Calculated properties

B4 zinc monoxide, (Sn_Zn + Ag_Zn) complex, charge +2, spin 1/2, about C1 symmetry, nucleus: Zn with 4 O at 1.96 to 1.98 Å, 3.47 Å from the atom with the most spin
functional: DFT-HSE06
remark: the sign means little, as η is near 1
quadrupole coupling constant of ⁶⁷Zn: 2.06 MHz
EFG asymmetry (V_xx − V_yy)/V_zz: 0.91